Computed values

HSE06 predicts that AgBiCl2S [Cmcm, #63] has a calculated band gap E_g of 2.01 eV.
r2SCAN predicts that MoAs3 [P21/m] has a magnetic moment of 0.00 μ_B/atom.
r²SCAN+rVV10 gives AlAs2CoRb [P42/mmc, #131] a heat of formation of -0.48 eV atom⁻¹.
HSE06 gives Si2I2Br3 [P-1] a calculated minimum vertical gap between the valence and conduction bands of 3.38 eV.